Relaxed structures from a DFT study of SF6 adsorbed on bare wurtzite ZnO(10-10)

They can include metastable forms and reference structures, such as a clean host or a free molecule. Learned potentials proposed many of the starting structures, and made any amorphous part.

A slab (F6O64SZn64), relaxed in r2SCAN+rVV10 with the first 64 atoms held:
135
Lattice="12.9027 0 0 0 10.3924 0 0 0 30" pbc="T T F"
O 1.611 1.972 5
O 4.837 1.972 5
O 8.062 1.972 5
O 11.288 1.972 5
O 1.611 7.168 5
O 4.837 7.168 5
O 8.062 7.168 5
O 11.288 7.168 5
Zn 1.607 0.163 5.344
Zn 4.833 0.163 5.344
Zn 8.059 0.163 5.344
Zn 11.284 0.163 5.344
Zn 1.607 5.359 5.344
Zn 4.833 5.359 5.344
Zn 8.059 5.359 5.344
Zn 11.284 5.359 5.344
Zn 3.224 2.578 5.815
Zn 6.45 2.578 5.815
Zn 9.675 2.578 5.815
Zn 12.901 2.578 5.815
Zn 3.224 7.774 5.815
Zn 6.45 7.774 5.815
Zn 9.675 7.774 5.815
Zn 12.901 7.774 5.815
O 3.22 4.541 5.964
O 6.446 4.541 5.964
O 9.671 4.541 5.964
O 12.897 4.541 5.964
O 3.22 9.737 5.964
O 6.446 9.737 5.964
O 9.671 9.737 5.964
O 12.897 9.737 5.964
O 0.003 1.941 7.765
O 3.228 1.941 7.765
O 6.454 1.941 7.765
O 9.68 1.941 7.765
O 0.003 7.137 7.765
O 3.228 7.137 7.765
O 6.454 7.137 7.765
O 9.68 7.137 7.765
Zn -0.001 5.179 7.878
Zn 3.225 5.179 7.878
Zn 6.45 5.179 7.878
Zn 9.676 5.179 7.878
Zn -0.001 10.376 7.878
Zn 3.225 10.376 7.878
Zn 6.45 10.376 7.878
Zn 9.676 10.376 7.878
Zn 1.616 2.556 8.675
Zn 4.841 2.556 8.675
Zn 8.067 2.556 8.675
Zn 11.293 2.556 8.675
Zn 1.616 7.752 8.675
Zn 4.841 7.752 8.675
Zn 8.067 7.752 8.675
Zn 11.293 7.752 8.675
O 1.612 4.53 8.758
O 4.838 4.53 8.758
O 8.064 4.53 8.758
O 11.289 4.53 8.758
O 1.612 9.726 8.758
O 4.838 9.726 8.758
O 8.064 9.726 8.758
O 11.289 9.726 8.758
O 1.614 1.932 10.558
O 4.839 1.933 10.559
O 8.065 1.933 10.56
O 11.291 1.933 10.559
Zn 1.613 5.153 10.642
Zn 4.84 5.154 10.641
Zn 8.065 5.154 10.641
Zn 11.29 5.154 10.641
O 1.614 7.128 10.559
O 4.841 7.128 10.558
O 8.067 7.129 10.559
O 11.291 7.129 10.558
Zn 1.613 10.351 10.641
Zn 4.839 10.352 10.641
Zn 8.066 10.351 10.641
Zn 11.291 10.351 10.642
Zn 0.003 2.58 11.442
Zn 3.225 2.58 11.444
Zn 6.451 2.581 11.441
Zn 9.679 2.583 11.439
Zn 0.001 7.779 11.438
Zn 3.228 7.778 11.436
Zn 6.454 7.779 11.438
Zn 9.679 7.778 11.44
O -0.001 4.539 11.55
O 3.227 4.538 11.55
O 6.453 4.539 11.552
O 9.678 4.54 11.554
O 0.001 9.736 11.555
O 3.226 9.736 11.551
O 6.453 9.737 11.552
O 9.678 9.736 11.554
O 3.23 7.139 13.347
O 12.899 7.142 13.349
O 0.003 1.946 13.351
O 3.223 1.946 13.354
O 6.45 1.947 13.357
O 9.677 1.947 13.353
O 6.456 7.142 13.35
O 9.68 7.143 13.354
Zn 3.227 5.174 13.496
Zn 6.454 5.178 13.498
Zn 9.679 5.179 13.501
Zn 12.901 5.177 13.495
Zn 0.007 10.376 13.504
Zn 3.224 10.375 13.496
Zn 6.452 10.375 13.499
Zn 9.68 10.376 13.501
Zn 1.611 2.767 13.994
Zn 4.835 2.765 13.976
Zn 8.064 2.767 13.969
Zn 11.293 2.763 13.968
Zn 1.614 7.951 13.963
Zn 4.841 7.959 13.963
Zn 8.067 7.964 13.968
Zn 11.292 7.967 13.969
O 1.612 4.586 14.314
O 4.842 4.576 14.317
O 8.066 4.575 14.32
O 11.291 4.571 14.32
O 1.617 9.758 14.321
O 4.839 9.766 14.314
O 8.066 9.772 14.32
O 11.293 9.775 14.322
F 1.498 1.811 16.255
F 3.482 0.808 16.49
F 3.353 3.021 16.569
S 2.665 1.833 17.352
F 1.959 0.653 18.102
F 1.834 2.87 18.186
F 3.806 1.864 18.426

A slab (F6O64SZn64), relaxed in r2SCAN+rVV10 with the first 64 atoms held:
135
Lattice="12.9027 0 0 0 10.3924 0 0 0 30" pbc="T T F"
O 1.611 1.972 5
O 4.837 1.972 5
O 8.062 1.972 5
O 11.288 1.972 5
O 1.611 7.168 5
O 4.837 7.168 5
O 8.062 7.168 5
O 11.288 7.168 5
Zn 1.607 0.163 5.344
Zn 4.833 0.163 5.344
Zn 8.059 0.163 5.344
Zn 11.284 0.163 5.344
Zn 1.607 5.359 5.344
Zn 4.833 5.359 5.344
Zn 8.059 5.359 5.344
Zn 11.284 5.359 5.344
Zn 3.224 2.578 5.815
Zn 6.45 2.578 5.815
Zn 9.675 2.578 5.815
Zn 12.901 2.578 5.815
Zn 3.224 7.774 5.815
Zn 6.45 7.774 5.815
Zn 9.675 7.774 5.815
Zn 12.901 7.774 5.815
O 3.22 4.541 5.964
O 6.446 4.541 5.964
O 9.671 4.541 5.964
O 12.897 4.541 5.964
O 3.22 9.737 5.964
O 6.446 9.737 5.964
O 9.671 9.737 5.964
O 12.897 9.737 5.964
O 0.003 1.941 7.765
O 3.228 1.941 7.765
O 6.454 1.941 7.765
O 9.68 1.941 7.765
O 0.003 7.137 7.765
O 3.228 7.137 7.765
O 6.454 7.137 7.765
O 9.68 7.137 7.765
Zn -0.001 5.179 7.878
Zn 3.225 5.179 7.878
Zn 6.45 5.179 7.878
Zn 9.676 5.179 7.878
Zn -0.001 10.376 7.878
Zn 3.225 10.376 7.878
Zn 6.45 10.376 7.878
Zn 9.676 10.376 7.878
Zn 1.616 2.556 8.675
Zn 4.841 2.556 8.675
Zn 8.067 2.556 8.675
Zn 11.293 2.556 8.675
Zn 1.616 7.752 8.675
Zn 4.841 7.752 8.675
Zn 8.067 7.752 8.675
Zn 11.293 7.752 8.675
O 1.612 4.53 8.758
O 4.838 4.53 8.758
O 8.064 4.53 8.758
O 11.289 4.53 8.758
O 1.612 9.726 8.758
O 4.838 9.726 8.758
O 8.064 9.726 8.758
O 11.289 9.726 8.758
O 1.613 1.933 10.56
O 4.841 1.933 10.56
O 8.064 1.931 10.556
O 11.293 1.931 10.557
Zn 1.613 5.154 10.642
Zn 4.839 5.154 10.642
Zn 8.063 5.154 10.641
Zn 11.292 5.154 10.641
O 1.615 7.128 10.559
O 4.84 7.128 10.559
O 8.064 7.128 10.558
O 11.293 7.128 10.558
Zn 1.613 10.351 10.642
Zn 4.84 10.351 10.642
Zn 8.065 10.351 10.641
Zn 11.29 10.351 10.641
Zn -0.001 2.58 11.443
Zn 3.227 2.582 11.439
Zn 6.455 2.58 11.443
Zn 9.678 2.583 11.435
Zn 0.002 7.778 11.438
Zn 3.227 7.778 11.439
Zn 6.452 7.779 11.438
Zn 9.678 7.776 11.436
O 9.678 4.541 11.548
O 0.002 4.538 11.553
O 3.226 4.539 11.553
O 6.451 4.538 11.552
O 0.001 9.736 11.554
O 3.227 9.736 11.553
O 6.452 9.736 11.555
O 9.678 9.733 11.551
O 9.678 1.947 13.335
O 9.679 7.137 13.348
O -0.001 1.945 13.357
O 3.227 1.946 13.353
O 6.455 1.945 13.356
O 0.003 7.14 13.351
O 3.227 7.142 13.353
O 6.451 7.141 13.351
Zn -0.001 5.175 13.499
Zn 3.227 5.178 13.501
Zn 6.454 5.176 13.499
Zn 9.678 5.172 13.496
Zn 3.227 10.375 13.501
Zn 6.456 10.374 13.503
Zn 9.678 10.379 13.495
Zn 12.901 10.374 13.502
Zn 1.613 2.765 13.968
Zn 4.841 2.766 13.968
Zn 8.069 2.761 13.985
Zn 11.286 2.759 13.985
Zn 1.614 7.963 13.968
Zn 4.84 7.963 13.968
Zn 8.067 7.958 13.963
Zn 11.29 7.958 13.963
O 1.613 4.573 14.32
O 4.84 4.574 14.32
O 8.065 4.576 14.319
O 11.291 4.574 14.32
O 1.613 9.77 14.32
O 4.841 9.771 14.321
O 8.07 9.764 14.321
O 11.287 9.764 14.319
F 8.514 1.744 16.283
F 10.754 1.697 16.275
F 9.675 3.536 16.912
S 9.645 2.037 17.366
F 9.614 0.529 17.781
F 10.771 2.318 18.419
F 8.54 2.366 18.427

A slab (F6O64SZn64), relaxed in r2SCAN+rVV10 with the first 64 atoms held:
135
Lattice="12.9027 0 0 0 10.3924 0 0 0 30" pbc="T T F"
O 1.611 1.972 5
O 4.837 1.972 5
O 8.062 1.972 5
O 11.288 1.972 5
O 1.611 7.168 5
O 4.837 7.168 5
O 8.062 7.168 5
O 11.288 7.168 5
Zn 1.607 0.163 5.344
Zn 4.833 0.163 5.344
Zn 8.059 0.163 5.344
Zn 11.284 0.163 5.344
Zn 1.607 5.359 5.344
Zn 4.833 5.359 5.344
Zn 8.059 5.359 5.344
Zn 11.284 5.359 5.344
Zn 3.224 2.578 5.815
Zn 6.45 2.578 5.815
Zn 9.675 2.578 5.815
Zn 12.901 2.578 5.815
Zn 3.224 7.774 5.815
Zn 6.45 7.774 5.815
Zn 9.675 7.774 5.815
Zn 12.901 7.774 5.815
O 3.22 4.541 5.964
O 6.446 4.541 5.964
O 9.671 4.541 5.964
O 12.897 4.541 5.964
O 3.22 9.737 5.964
O 6.446 9.737 5.964
O 9.671 9.737 5.964
O 12.897 9.737 5.964
O 0.003 1.941 7.765
O 3.228 1.941 7.765
O 6.454 1.941 7.765
O 9.68 1.941 7.765
O 0.003 7.137 7.765
O 3.228 7.137 7.765
O 6.454 7.137 7.765
O 9.68 7.137 7.765
Zn -0.001 5.179 7.878
Zn 3.225 5.179 7.878
Zn 6.45 5.179 7.878
Zn 9.676 5.179 7.878
Zn -0.001 10.376 7.878
Zn 3.225 10.376 7.878
Zn 6.45 10.376 7.878
Zn 9.676 10.376 7.878
Zn 1.616 2.556 8.675
Zn 4.841 2.556 8.675
Zn 8.067 2.556 8.675
Zn 11.293 2.556 8.675
Zn 1.616 7.752 8.675
Zn 4.841 7.752 8.675
Zn 8.067 7.752 8.675
Zn 11.293 7.752 8.675
O 1.612 4.53 8.758
O 4.838 4.53 8.758
O 8.064 4.53 8.758
O 11.289 4.53 8.758
O 1.612 9.726 8.758
O 4.838 9.726 8.758
O 8.064 9.726 8.758
O 11.289 9.726 8.758
O 1.615 1.932 10.558
O 4.841 1.933 10.559
O 8.068 1.933 10.56
O 11.292 1.933 10.559
Zn 1.613 5.154 10.642
Zn 4.84 5.154 10.641
Zn 8.065 5.155 10.641
Zn 11.289 5.154 10.641
O 1.615 7.129 10.559
O 4.841 7.129 10.559
O 8.066 7.129 10.559
O 11.29 7.128 10.559
Zn 1.614 10.351 10.641
Zn 4.84 10.352 10.642
Zn 8.066 10.351 10.642
Zn 11.29 10.352 10.641
Zn 0.004 2.581 11.442
Zn 3.226 2.582 11.44
Zn 6.454 2.582 11.439
Zn 9.681 2.582 11.442
Zn 0.001 7.778 11.436
Zn 3.228 7.779 11.438
Zn 6.453 7.779 11.439
Zn 9.678 7.779 11.439
O -0.001 4.54 11.55
O 3.228 4.54 11.55
O 6.453 4.54 11.553
O 9.677 4.539 11.553
O 0.001 9.736 11.552
O 3.227 9.736 11.553
O 6.453 9.736 11.554
O 9.679 9.737 11.555
O 3.231 7.143 13.35
O 12.901 7.142 13.348
O 0.004 1.947 13.35
O 3.228 1.948 13.35
O 6.455 1.947 13.353
O 9.682 1.947 13.358
O 6.452 7.144 13.353
O 9.678 7.144 13.353
Zn -0.001 5.177 13.497
Zn 3.227 5.178 13.497
Zn 6.451 5.179 13.5
Zn 9.678 5.179 13.499
Zn 0.004 10.377 13.496
Zn 3.225 10.378 13.501
Zn 6.453 10.376 13.501
Zn 9.681 10.376 13.503
Zn 1.617 2.767 13.987
Zn 4.84 2.766 13.968
Zn 8.068 2.768 13.969
Zn 11.297 2.765 13.978
Zn 1.614 7.956 13.962
Zn 4.84 7.966 13.969
Zn 8.065 7.964 13.969
Zn 11.291 7.964 13.967
O 1.613 4.585 14.316
O 4.839 4.574 14.32
O 8.065 4.576 14.32
O 11.289 4.577 14.318
O 1.614 9.763 14.318
O 4.839 9.774 14.321
O 8.066 9.772 14.321
O 11.295 9.771 14.324
F 1.776 1.851 16.278
F 12.662 2.807 16.469
F 12.869 0.606 16.671
S 0.619 1.837 17.384
F 1.281 3.086 18.064
F 1.493 0.882 18.266
F 12.385 1.836 18.464

A slab (F6O64SZn64), relaxed in r2SCAN+rVV10 with the first 64 atoms held:
135
Lattice="12.9027 0 0 0 10.3924 0 0 0 30" pbc="T T F"
O 1.611 1.972 5
O 4.837 1.972 5
O 8.062 1.972 5
O 11.288 1.972 5
O 1.611 7.168 5
O 4.837 7.168 5
O 8.062 7.168 5
O 11.288 7.168 5
Zn 1.607 0.163 5.344
Zn 4.833 0.163 5.344
Zn 8.059 0.163 5.344
Zn 11.284 0.163 5.344
Zn 1.607 5.359 5.344
Zn 4.833 5.359 5.344
Zn 8.059 5.359 5.344
Zn 11.284 5.359 5.344
Zn 3.224 2.578 5.815
Zn 6.45 2.578 5.815
Zn 9.675 2.578 5.815
Zn 12.901 2.578 5.815
Zn 3.224 7.774 5.815
Zn 6.45 7.774 5.815
Zn 9.675 7.774 5.815
Zn 12.901 7.774 5.815
O 3.22 4.541 5.964
O 6.446 4.541 5.964
O 9.671 4.541 5.964
O 12.897 4.541 5.964
O 3.22 9.737 5.964
O 6.446 9.737 5.964
O 9.671 9.737 5.964
O 12.897 9.737 5.964
O 0.003 1.941 7.765
O 3.228 1.941 7.765
O 6.454 1.941 7.765
O 9.68 1.941 7.765
O 0.003 7.137 7.765
O 3.228 7.137 7.765
O 6.454 7.137 7.765
O 9.68 7.137 7.765
Zn -0.001 5.179 7.878
Zn 3.225 5.179 7.878
Zn 6.45 5.179 7.878
Zn 9.676 5.179 7.878
Zn -0.001 10.376 7.878
Zn 3.225 10.376 7.878
Zn 6.45 10.376 7.878
Zn 9.676 10.376 7.878
Zn 1.616 2.556 8.675
Zn 4.841 2.556 8.675
Zn 8.067 2.556 8.675
Zn 11.293 2.556 8.675
Zn 1.616 7.752 8.675
Zn 4.841 7.752 8.675
Zn 8.067 7.752 8.675
Zn 11.293 7.752 8.675
O 1.612 4.53 8.758
O 4.838 4.53 8.758
O 8.064 4.53 8.758
O 11.289 4.53 8.758
O 1.612 9.726 8.758
O 4.838 9.726 8.758
O 8.064 9.726 8.758
O 11.289 9.726 8.758
O 1.615 1.932 10.558
O 4.84 1.933 10.559
O 8.064 1.933 10.558
O 11.29 1.932 10.558
Zn 1.613 5.156 10.641
Zn 4.84 5.155 10.641
Zn 8.065 5.155 10.642
Zn 11.289 5.155 10.641
O 1.613 7.129 10.56
O 4.838 7.129 10.56
O 8.065 7.129 10.559
O 11.291 7.128 10.558
Zn 1.613 10.349 10.641
Zn 11.29 10.349 10.642
Zn 4.839 10.35 10.641
Zn 8.064 10.35 10.64
Zn 0.002 2.581 11.436
Zn 3.228 2.583 11.438
Zn 6.453 2.582 11.439
Zn 9.677 2.583 11.437
Zn 3.225 7.777 11.441
Zn 6.453 7.779 11.439
Zn 9.68 7.776 11.441
Zn 12.901 7.776 11.445
O 0.001 9.734 11.55
O 9.676 9.735 11.549
O 0 4.539 11.551
O 3.227 4.54 11.552
O 6.452 4.54 11.553
O 9.677 4.54 11.554
O 3.227 9.735 11.552
O 6.451 9.736 11.553
O 0.004 1.942 13.347
O 9.672 1.945 13.348
O 3.23 1.946 13.35
O 6.453 1.947 13.353
O 3.223 7.143 13.357
O 6.45 7.143 13.352
O 9.678 7.141 13.351
O 12.899 7.142 13.355
Zn 3.226 5.179 13.499
Zn 6.453 5.18 13.501
Zn 9.683 5.179 13.503
Zn 12.9 5.178 13.496
Zn 0.001 10.37 13.496
Zn 3.227 10.374 13.498
Zn 6.453 10.375 13.501
Zn 9.675 10.373 13.495
Zn 1.614 2.763 13.963
Zn 4.84 2.768 13.968
Zn 8.065 2.771 13.969
Zn 11.291 2.754 13.962
Zn 1.608 7.96 13.976
Zn 4.838 7.963 13.969
Zn 8.067 7.959 13.968
Zn 11.287 7.962 13.994
O 1.612 4.57 14.314
O 4.839 4.576 14.319
O 8.067 4.578 14.322
O 11.293 4.56 14.32
O 1.615 9.771 14.318
O 4.839 9.771 14.32
O 8.064 9.767 14.32
O 11.288 9.781 14.314
F 11.144 6.994 16.246
F 0.222 5.988 16.495
F 0.094 8.2 16.581
S 12.301 7.01 17.354
F 11.588 5.828 18.093
F 11.465 8.045 18.184
F 0.531 7.036 18.437
